Simulation summary

r2SCAN meta-GGA run on aluminum nitride, C atom occupying an Al lattice site, charge state +2, Cs symmetry finished: interatomic distance d_C–N from the defect C, averaged over 3 adjacent N atoms = 1.417 angstrom, total spin magnetic moment = 1 Bohr magnetons